DFT results

HSE06-D3(BJ)//r2SCAN+rVV10 gives the reaction AlCl3* + pyridine(g) → AlCl3(py)* (py = pyridine) at a top Al atom (originally bonded to 3 O) on bare (0001) face of alpha-phase Al₂O₃ (1.37 nm² cell) (remark: not checked against measurements; a state may be metastable) an energy of reaction for ligand uptake of 1.40 eV.